Formula; Space group; Case; Method; Remark; Result
Si0.5Ge0.5(100) with all dimers as OH–Si–Ge–H, alternating in orientation along the row; -; O atom (bonded to Si and Ge of the surface) of reacted RuO4 (split into O2Ru (on Ge and Si), O (on Si) and O (on Ge and Si)), surface concentration Γ = 0.82 nm⁻²; PBEsol ΔSCF on r2SCAN+rVV10 geometries; "its lab check passed, but had no case like this; one random arrangement of the alloy; other products may be lower"; O 1s BE (vs. E_vac of the adsorbate-free surface, one-point calibration to experiment) 534.98 eV
isolated Pt adatom on Mg(0001); -; -; r2SCAN+rVV10; "this method missed its lab check on barriers; the search for paths was incomplete; the adatom is metastable, as it's lower once it enters or rearranges the surface; a saddle lies slightly off the traced path"; "lowest-barrier direction's hop activation energy 0.198 eV; activation energy for adatom exchange with a surface atom 0.237 eV"
Mo(211) slab, initially bare, with S surface coverage of 8.3 atoms per square nanometre; -; 0.97 nm² supercell; RPBE//r2SCAN+rVV10; "a rebuilt layer, which a real surface needn't reach; r2SCAN+rVV10 missed its lab check on level shifts; r2SCAN+rVV10's magnetism here may be an artefact"; "work function 4.78 eV; work-function difference, modified minus unmodified surface 0.85 eV"
cubic O3Y2; Ia-3; complex of an yttrium-site vacancy and a nitrogen substitutional on oxygen, charge -1, spin 1/2, on the Y site with 6 O at a mean 2.28 Å, about C1 symmetry, nucleus: Y with 5 O at 2.25 to 2.30 Å and 1 N at 2.41 Å, 2.41 Å from the atom with the most spin; PBEsol on HSE06 geometries; "this charge is never the stable one; the isotropic part lacks core polarization"; "⁸⁹Y isotropic hyperfine coupling constant 4.88 MHz; ⁸⁹Y dipolar hyperfine coupling constant T (A∥ = A_iso + 2T) -0.68 MHz"
N6Ta5; P63/mcm; indium substitutional on tantalum, most favorable crystallographically distinct site; r2SCAN; "not checked against measurements; the ideal crystal is unstable in this method"; In impurity formation energy, referenced to bulk In and bulk Ta 3.18 eV
SiO2(101) surface in the α-cristobalite phase with a silanol number of 4.9 OH/nm² (single silanols); -; "etch step (*O)SiF3 + FNO(g) → *ONO + SiF4(g) (FNO breaking the last Si-O back bond; once the site has reacted with 2 HF), cell area 1.63 nm²"; HSE06-D3(BJ)//r2SCAN+rVV10 with a ωB97M-V cluster correction; not checked against measurements; "adsorption energy E_ads before reaction (negative = exothermic) -0.42 eV; E(separated products) − E(separated reactants) 0.09 eV; final-state energy relative to the separated reactants (products still adsorbed) -0.17 eV; E_des of the gaseous product 0.26 eV"
bare RuO2(110); -; ordered monolayer of the carboxylic acid C9H18O2 (R-COOH → RCOO* + H*, R = octyl, H* on a surface anion), 5.1 molecules per nm², 2 per cell; optB88-vdW on rev-vdW-DF2 geometries; "not checked against measurements; r2SCAN+rVV10's magnetism here may be an artefact; not every molecule is bonded to the surface; protons moved, so the layer isn't quite the equation's product; without spin, though the layer may be magnetic"; reaction energy per molecule relative to the uncoated surface and gas-phase molecules (negative = favorable) -2.78 eV
H interstitial in amorphous Ga-Zn-O (Ga:Zn = 1:5); -; N = 150 atoms, sample 2, EF − E_CBM = 0, with respect to ½H2; HISS; "a learned potential made the glass; not checked against measurements"; formation energy at the most stable site in charge state +1 -0.89 eV
In-Ga-Zn oxide (amorphous, 10:1:1 metal atomic ratio); -; "In atom (with a share of the trapped electrons; neighbours O at 2.11, 2.14, 2.26 and 2.27 Å; nearest metal In at 3.11 Å; 1.75 Å from the defect) at an O vacancy with one H 3.1 Å away (charge -1; as H on metal; the missing O was bonded to 4 In; the metals nearest to the vacant site are In at 1.7 Å, In at 1.9 Å, In at 2.2 Å, In at 3.1 Å and In at 3.7 Å)"; r2SCAN ΔSCF; "not checked against measurements; a learned potential made the glass; it may ionize in a larger cell; metals trap two of the electrons, and in HSE06 such forms are almost never as stable as charge +1; without the cell's charged background, about 0.2 eV higher per unit of positive charge"; XPS chemical shift ΔEb of the In 3d level relative to its mean in the defect-free film -0.64 eV
a free-standing (101) film of 8 cation layers cut from polar orthorhombic (Pca21) ZrO2; -; polar axis c, with 1 HF taken up on each face per 37 Å² cell; one-shot HSE06 on r2SCAN+rVV10 orbitals and geometries; "not checked against measurements; it may have no barrier to the lower form; sensitive to the arrangement of H; only metastable; the k-mesh can miss a band edge"; "ionisation energy of the positively polarised face 6.54 eV; VBM depth below the vacuum level of the negative polar face 8.49 eV; P+ surface electron affinity 2.18 eV; electron affinity (negative polarization face) 4.13 eV; computed bandgap energy (counting any surface states) 4.4 eV"
In-Ga-Zn oxide (amorphous, 4:2:3 metal atomic ratio); -; "O atom (bonded to 2 In and 1 Ga; to 2 In, 1 Ga and 1 Zn without the defect; 2.71 Å from the defect) at interstitial H (charge -1; as H on metal; nearest metals Zn at 1.6 Å, In at 2.0 Å, Zn at 2.7 Å, Zn at 2.8 Å and Zn at 3.1 Å)"; LAK on r2SCAN geometries; "such values missed their lab check; a learned potential made the glass; usually not the lowest form at this charge; includes a lasting rearrangement of the glass; the sign means little, as η is near 1"; oxygen-17 quadrupolar coupling C_Q -3.63 MHz
diamond(111):H; -; reaction Cl(g) + H* → HCl(g) (abstraction by a radical) at a surface C atom, 0.88 nm² supercell; RPBE//r2SCAN+rVV10; "r2SCAN+rVV10 missed its lab check on barriers; no saddle was found"; activation barrier relative to the adsorbed state 0.80 eV
A-La2O3; -; complex of a silicon substitutional on lanthanum and a nitrogen substitutional on oxygen, charge +1, spin 1/2, on the O site with 6 La at a mean 2.73 Å, about Cs symmetry, nucleus: La with 6 O at 2.37 to 2.68 Å and 1 N at 2.69 Å, 2.69 Å from the atom with the most spin, mean of 2 alike; DD-PBE0 on HSE06 geometries; "this charge is never the stable one; the isotropic part lacks core polarization"; "isotropic part of the ¹³⁹La hyperfine tensor -16.0 MHz; ¹³⁹La dipolar hyperfine term A_dip (A∥ = A_iso + 2A_dip) 3.09 MHz"
glassy SiO_x at x = 1.5 (Si44O66 structural model); -; one NH3 molecule, most stable location in one simulation box, center-to-nearest-atom distance in undisturbed glass: 2.34 Å, shortest contact: N···Si 2.04 Å; PBE0-D3(BJ) on r2SCAN+rVV10 geometries; "not checked against measurements; the glass is a bond-switching model"; solution energy (relative to the free gas, negative if bound) -0.66 eV
a bilayer of PtSSe (S-Pt-Se from the bottom) on SnS2 in AbC BcA stacking; -; sites lettered from the bottom, anions in capitals, strained to a common lattice; optB86b-vdW; "not checked against measurements; sensitive to the choice of valence shells"; "E − E(AbC AbC) 10.93 meV per unit cell; interlayer distance between facing atomic planes 2.874 Å"
OZn; -; silver substitutional on zinc, defects of charge -1 at 1 × 10²⁰ cm⁻³, no scattering by free electrons or holes; PBEsol (partly with r2SCAN force constants) + T-matrix and Boltzmann transport; "the same calculation in r2SCAN missed its lab check on dopants that give free carriers; the defect's scattering is probably a little low; rough, as an atom is too loosely held to be harmonic"; "average phonon-defect relaxation rate 1/τ at 1.5 THz, force-constant change only 82 ns⁻¹; average phonon-defect relaxation rate 1/τ at 2 THz, force-constant change only 27 ns⁻¹; average phonon-defect relaxation rate 1/τ at 3 THz, force-constant change only 62 ns⁻¹; average phonon-defect relaxation rate 1/τ at 4 THz, force-constant change only 59 ns⁻¹"
GaN; -; complex of lithium at an interstitial site and a manganese substitutional on gallium, charge 0, spin 5/2, about Cs symmetry, nucleus: Ga with 4 N at 1.91 to 1.97 Å, 3.04 Å from the atom with the most spin; HSE06; the sign means little, as η is near 1; "⁶⁹Ga quadrupole coupling constant -6.50 MHz; asymmetry parameter of the electric-field-gradient (EFG) tensor 0.91"
C–N bond scission in CN* to give C* + N* on Ir(111) at a precoverage of 5.8 N nm⁻²; -; supercell area of 1.03 nm²; rev-vdW-DF2; "this method missed its lab check on clean surfaces' barriers; the barrier may be too high, as the path starts above the reactants' lowest state"; "intrinsic activation energy of the surface step, from the adsorbed reactant 2.72 eV; transition-state energy relative to the separately adsorbed products 1.56 eV; ETS(covered) − ETS(clean), both relative to the gas phase 1.53 eV"
AlN; -; complex of a zirconium substitutional on aluminum and a hafnium substitutional on aluminum, charge -1, spin 1/2, about Cs symmetry, nucleus: Al with 4 N at 1.85 to 1.90 Å, 4.12 Å from the atom with the most spin, mean of 2 alike; r2SCAN on HSE06 geometries; -; "quadrupole coupling constant CQ(²⁷Al) -1.88 MHz; net spin within the atom's Voronoi cell 0.031 electrons"
5-atom niobium cluster supported on bare β-Mo2N(001); -; putative global minimum, unreacted with the surface; PBEsol; "the same calculation in r2SCAN+rVV10 missed its lab check; rests on an intact structure that is metastable against reacting with the surface"; splitting energy into 3-atom + 2-atom adsorbed clusters 1.79 eV
CHf; Fm-3m; vacancy-assisted indium migration, substitutional on the Hf site, paired with V_Hf; RPBE on r2SCAN geometries; "the same calculation in r2SCAN missed its lab check; a lower resting form isn't counted; a lower path may be missing"; activation energy of diffusion at a fixed vacancy concentration 3.18 eV
Al3Hf; I4/mmm; free-standing 0.44 nm diameter [001] nanowire, D022 structure, 8 atoms per repeat, as Al6Hf2; PBEsol on rescaled r2SCAN geometries; "this method missed its lab check on elements' work functions; partly reconstructed from the ideal cut"; work function 4.15 eV
MgZnSe2; P-4m2; Ta on Mg's site, an ordered alloy; r2SCAN+rVV10 with HSE06 band edges; such peaks were too low in GaN; peak emission energy Eem for electron capture at charge +2 (if radiative) 1.33 eV
diffusion of subsurface F toward the Co/Si-terminated CoSi2(110) surface; -; θ_F = 1.2 nm⁻², IS: lowest subsurface minimum at depth ≤ 2.15 Å, FS: lowest on-surface minimum; RPBE + harmonic transition-state theory on rescaled rev-vdW-DF2 geometries and vibrations; not checked against measurements; "log₁₀ k (T = 200 °C, k in s⁻¹) 10.5; log₁₀ k (T = 300 °C, k in s⁻¹) 10.9; log₁₀ k (T = 400 °C, k in s⁻¹) 11.2"
vertically stacked bilayer of ZrSSe over SnS2 (ZrSSe ordered Se-Zr-S from below) in AbC BcA stacking; -; stacking sequence read from the bottom up, capital letters denote anions, lattice-matched by strain; rev-vdW-DF2; not checked against measurements; "electrostatic potential of the top vacuum region relative to the bottom one 126.3 mV; rigid-layer shear mode frequency 15.1 cm^-1; ω_LBM (rigid layers) 34.2 cm^-1"
B2Hf; P6/mmm; Ni dissolved, rich limits from the elemental reference phases or the onset of spontaneous vacancy formation, neglecting secondary compound phases; r2SCAN; "this method missed its lab check; may not be converged with the cell's size; this route is in doubt"; "Hf-rich equilibrium activation enthalpy of diffusion via V_Hf, with its most stable site as the zero of energy 13.47 eV; Q (V_Hf mechanism, equilibrium, B-rich, from the most stable site) 6.06 eV"
β-Si3N4(0001) with 6.0 OH/nm² and 6.0 NH/nm²; -; band of the symmetric C-H stretch of CH3 bonded to N (6 modes per cell) at the reacting site after the step O-H* + Hf(NMe2)4 → O-Hf(NMe2)3* + HNMe2, 1.5 nm² surface cell; PBEsol; the product may have lower forms; mean length of the bonds involved in the stretch 1.111 Å
C_O point defect close to the interface of amorphous HfO2 on amorphous InGa3Zn2O8; -; within non-crystalline InGa3Zn2O8, 1.9 Å from interface no. 1; HISS; "one site in one model; the glass itself may hold the carrier; includes a wider rearrangement of the stack; an unsure charge correction; the same calculation in HSE06 missed its lab check"; +6/+4 CTL referenced to the VBM of amorphous InGa3Zn2O8 3.23 eV
defect complex V_O + 2 H near the heterointerface of a monoclinic HfO2(001) film on amorphous SiO2; -; 5.9 Å inside the m-HfO2 layer, measured from interface 1; HSE06; "one site in one model; a metastable level; the passivant doesn't stay bonded at the defect; this method missed its lab check"; trap level Et(+4/+3) above EV of monoclinic HfO2 3.40 eV
GaInO4Zn; P2/m; tungsten substitutional on gallium, Ga and Zn ordered in rows, charge +1, spin 1, about Cs symmetry, nucleus: Ga with 4 O at 1.88 to 1.90 Å, 3.19 Å from the atom with the most spin; PBEsol on HSE06 geometries; -; "⁶⁹Ga quadrupole coupling constant -9.33 MHz; net spin within the atom's Voronoi cell 0.027 electrons"
the reaction Sc(acac)3(g) + SiH3N(CH3)2(g) → ScSi(s) + 9/4 CH3C(O)CHCCH2(g) + CH3NCH2(g) + 15/4 CO(g) + 23/4 H2(g); -; acac: acetylacetonate; ωB97M-V with measured sublimation enthalpies and rev-vdW-DF2's formation energy of the solid; this method missed its lab check; reaction enthalpy at 298 K 14.23 eV
amorphous Ga-Zn oxide (Ga:Zn = 5:1); -; "H atom (neighbours Ga at 1.62 Å (which has 4 O); nearest O at 2.49 and 2.56 Å) at an O vacancy holding two H (charge 0; as two H on metals; the missing O was bonded to 3 Ga; nearest metals Ga at 1.7 Å, Ga at 1.9 Å, Ga at 2.0 Å, Ga at 3.2 Å and Zn at 3.2 Å)"; r2SCAN; "such values missed their lab check, which had only other elements; a learned potential made the glass; includes a lasting rearrangement of the glass"; "²H quadrupolar coupling constant (C_Q) 0.058 MHz; EFG tensor asymmetry 0.24"